DFT results

Within LDA, Cd_P× in CsRbCd₂P₂ (space group P-3m1) (supercell of 24 atoms) (remark: doubtful: the moment doesn't fit the electron count, so bands are partly filled on this k-mesh) is found to have a M_tot per cell of 0.586 μB and a maximum spin magnetic moment on a single atom of 0.038 μB. Hᵢ× in Ga₃NPAs (space group P3m1) (supercell of 48 atoms) was studied in GGA-PBEsol (remark: doubtful: the moment doesn't fit the electron count, so bands are partly filled on this k-mesh), where its M_tot per cell equals 0.615 μB and its maximum spin magnetic moment on a single atom equals 0.033 μB. Within WC, N substituting for O (3-fold site) in Hf3TiO8 (space group P-43m) (1 in 16) is found to have a M_tot per cell of 1 μB and a maximum spin magnetic moment on a single atom of 0.608 μB. Within r²SCAN, P_O in scheelite-type CaMoO₄ (1 out of 16) is found to have a M_tot per cell of 1 μB and a maximum spin magnetic moment on a single atom of 0.385 μB. Within AK13, Rh_Ga (site 1 of 2) in 3R-GaSe (1 out of 14) is found to have a M_tot per cell of 2 μB and a maximum spin magnetic moment on a single atom of 1.106 μB. V_Sn× in La₂FeSnO₆ (space group R-3) (supercell of 40 atoms) was studied in GGA-PBEsol (remark: not the ground state; doubtful: the moment doesn't fit the electron count, so bands are partly filled on this k-mesh), where its M_tot per cell equals 19.66 μB and its maximum spin magnetic moment on a single atom equals 3.894 μB. Within r²SCAN+rVV10, Ti_Mo (site 2 of 2) in Zn₃Mo₂O₉ (space group P2₁/m) (1 out of 4) is found to have a M_tot per cell of 2 μB and a maximum spin magnetic moment on a single atom of 0.526 μB. V_Mo× in TlAlMo₂O₈ (space group P-3m1) (supercell of 36 atoms) was studied in GGA-PBEsol, where its M_tot per cell equals 6 μB and its maximum spin magnetic moment on a single atom equals 1.421 μB. Substitutional vanadium on the tin site in Ruddlesden-Popper Ba₂SnO₄ (1 out of 5) was studied in r²SCAN+D3(BJ)-ATM, where its M_tot per cell equals 1 μB and its maximum spin magnetic moment on a single atom equals 0.854 μB. Sr_La in CsRbLa₂O₄ (space group P-6m2) (1 out of 8) was studied in r²SCAN, where its M_tot per cell equals 1 μB and its maximum spin magnetic moment on a single atom equals 0.147 μB. A neutral B vacancy (site 1 of 2) in InAl3B2P6 (space group P3m1) (36-atom cell) was studied in mBEEF (remark: doubtful: the moment doesn't fit the electron count, so bands are partly filled on this k-mesh), where its M_tot per cell equals 1.375 μB and its maximum spin magnetic moment on a single atom equals 0.203 μB. Fe_Ca× in double perovskite Ca₂FeSbO₆ (supercell of 40 atoms) was studied in r²SCAN (remark: not the ground state), where its M_tot per cell equals 24 μB and its maximum spin magnetic moment on a single atom equals 4.047 μB. Within MS0, Sb substituting for Se (4-fold site) in Rb2ThAg2Se4 (space group C2/m) (8.33% Sb) (remark: doubtful: the moment doesn't fit the electron count, so bands are partly filled on this k-mesh) is found to have a M_tot per cell of 0.667 μB and a maximum spin magnetic moment on a single atom of 0.114 μB. Within LDA, Ge substituting for Te in HgTe (space group F-43m) (1 in 27) (remark: doubtful) is found to have a M_tot per cell of 0.010 μB. Within HSE, Nb_W (next to 6 Se) in W₃MoSe₃Te₅ (space group P3m1) (1 out of 9) (remark: doubtful) is found to have a M_tot per cell of 0.500 μB and a maximum spin magnetic moment on a single atom of 0.122 μB. Within GGA-PBEsol, Ga_Ti in Cr₂TiO₄ (space group C2/c) (1 out of 4) (remark: doubtful: it relaxed to a cell whose proportions differ from the given one's by over 8%) is found to have a M_tot per cell of 0.001 μB and a maximum spin magnetic moment on a single atom of 2.878 μB. V_Pt× (site 1 of 5) in CoPt₅ (space group Amm2) (supercell of 36 atoms) was studied in HSE, where its M_tot per cell equals 22.36 μB and its maximum spin magnetic moment on a single atom equals 2.540 μB. Within SCAN, Zn_Si (site 1 of 2) in α-Si₃N₄ (1 out of 12) is found to have a M_tot per cell of 2 μB and a maximum spin magnetic moment on a single atom of 0.401 μB. Substitutional vanadium on the silicon site in beta-MoSi₂ (space group P6₂22) (1 out of 18) was studied in TASK (remark: doubtful: the moment doesn't fit the electron count, so bands are partly filled on this k-mesh), where its M_tot per cell equals 1.149 μB and its maximum spin magnetic moment on a single atom equals 1.737 μB. Sc_Sn in rhombohedral CdSnO₃ (1 out of 8) was studied in BLYP, where its M_tot per cell equals 1 μB and its maximum spin magnetic moment on a single atom equals 0.105 μB. Within PBEsol+U, a neutral H interstitial in MgNiO3 (space group R-3) (40-atom cell) is found to have a M_tot per cell of 1 μB and a maximum spin magnetic moment on a single atom of 1.053 μB. Within LDA, Pt_Co in Ru₂IrCo (space group P-6m2) (with 25% platinum) (remark: doubtful) is found to have a M_tot per cell of 1.938 μB. Fe substituting for Cd in CdP2 (space group Pna21) (25% Fe) was studied in r²SCAN, where its M_tot per cell equals 4 μB and its maximum spin magnetic moment on a single atom equals 3.257 μB. Mn_Co in AuCoS₂ (space group R-3m) (1 out of 7) was studied in PBEsol+SOC (remark: doubtful: the moment doesn't fit the electron count, so bands are partly filled on this k-mesh), where its M_tot per cell equals 3.53 μB, its maximum spin magnetic moment on a single atom equals 3.155 μB and its highest atom-resolved orbital moment mL in absolute value equals 0.016 μB.